Computed values

r2SCAN+D4 run on rhombohedral RbZn2BO3Cl2 (No. 155) finished: hole effective mass (harmonic mean over directions) = 1.988 m0